Simulation summary

| compound | symmetry | lab value | method | remark | calculated band-gap energy [eV] |
|---|---|---|---|---|---|
| orthorhombic lithium ammonium sulphate | Pna2$_{1}$ | - | DFT-r2SCAN | - | 5.97 |
| monoclinic Rb$_{2}$Li$_{2}$HfO$_{4}$ | C2/m | - | DFT-r2SCAN | - | 4.35 |
| triclinic KTcBr$_{5}$ | P$\bar{1}$ | - | DFT-HSE06 | - | 1.79 |
| monoclinic Tl$_{2}$TmNpSe$_{4}$ | P2/m | - | DFT-HSE06 | 4f levels left out | 1.77 |
| monoclinic AcCoAsO$_{6}$ | C2 | - | DFT-HSE06 | - | 3.04 |
| monoclinic KHg(SCN)$_{3}$ | P2$_{1}$/m | - | DFT-r2SCAN | - | 2.35 |
| LiPbYS3 | C2/m | - | DFT-HSE06 | - | 2.34 |
| hexagonal Nb$_{4}$InC$_{2}$As | P$\bar{6}$m2 | - | DFT-r2SCAN | - | 0.00 |
| Nd2(CN2)3 | C2/m | - | DFT-HSE06 | 4f levels left out | 3.57 |
| orthorhombic Tl$_{2}$CuCrS$_{4}$ | Fddd | - | DFT-r2SCAN | - | 0.00 |
| monoclinic ordered Y$_{3}$GeTe$_{1.5}$S$_{0.5}$ | C2/m | - | DFT-HSE06 | - | 0.00 |
| BaCoUS3 | Cmcm | - | DFT-r2SCAN | - | 0.00 |
| rock-salt lanthanum monoantimonide | - | band gap = 0 eV (NaCl type, a metal, no gap) | DFT-HSE06 | - | 0.00 |
| Ca2Mg3In | R-3m | - | DFT-r2SCAN | - | 0.00 |
| orthorhombic Ba$_{2}$ZnBi$_{2}$ | Ibam | - | GW (G₀W₀@r2SCAN) | - | 0.69 |
| tetragonal ordered VMn$_{2}$Ge$_{0.5}$Si$_{0.5}$ | P4/mmm | - | DFT-r2SCAN | - | 0.00 |
| LiY2FeO6 | R-3 | - | DFT-HSE06 | - | 2.60 |
| trigonal HfTeS | P3m1 | - | r2SCAN+rVV10 | - | 0.00 |
| K2LiCrH6 | P-3m1 | - | DFT-r2SCAN | - | 3.37 |
| rhombohedral Mg$_{2}$Pt$_{3}$Ge | R$\bar{3}$m | - | DFT-HSE06 | - | 0.00 |
| Li3BaMnN3 | R-3 | - | DFT-HSE06 | - | 2.23 |
| monoclinic Mn$_{2}$AuI$_{8}$ | C2/m | - | DFT-HSE06 | - | 0.00 |
| monoclinic La$_{2}$CuZrO$_{6}$ | P2$_{1}$/m | - | DFT-HSE06 | - | 3.19 |
| tetragonal LaRhZnSi$_{2}$ | I$\bar{4}$m2 | - | DFT-HSE06 | - | 0.00 |
| Sr2Zn3 | Immm | - | DFT-r2SCAN | - | 0.00 |
| monoclinic C$_{13}$H$_{9}$NO$_{2}$ | P2$_{1}$ | - | r2SCAN+rVV10 | - | 2.48 |
| C22H16N6O10Zn | P-1 | - | DFT-HSE06 | - | 3.22 |
| monoclinic GaHf$_{5}$S$_{8}$ | C2/m | - | DFT-r2SCAN | - | 0.00 |
| Pb2SbAt | R-3m | - | DFT-HSE06 | - | 0.00 |
| orthorhombic Ca$_{2}$ZnZrS$_{5}$ | Cmc2$_{1}$ | - | DFT-HSE06 | - | 1.75 |
| UH4I5 | I4 | - | DFT-HSE06 | - | 1.57 |
| tetragonal Rb$_{2}$USCl$_{5}$ | I4mm | - | r2SCAN+U | - | 1.98 |